Calculated properties

Crystal & System & Functional & Remark & Minimum bond distance r$_{min}$(Zn–C) [Å] & Maximum Zn–C bond length [Å] & Distance from Zn to the nearest surface Si atom [Å] & max. Zn-Si bond length (adsorbate-substrate) [Å] & Zn–Ni bond length to the surface [Å] & Height above the topmost non-hydrogen atom of the adsorbate-free surface [Å] \\
\hline
bare NiSi(010), in the setting Pnma, whose b is the shortest axis & Zn atom (bonded to 2 C, and to 2 Si and Ni of the surface) of intact adsorbed ZnMe2, coverage 0.89 per nm² & r²SCAN+rVV10 & the thin slab distorts; the surface is metastable, as it has a lower form; at best metastable, as a reacted form is lower & 2.00 & 2.08 & 2.44 & 2.56 & 2.51 & 1.5 \\